bulk diffusion of Ru in Ir by RPBE (remark: the same calculation in r2SCAN missed its lab check; not relaxed in its magnetic state) -> migration barrier of the pair of substitutional Ru and a vacancy on Ir sites 2.68 eV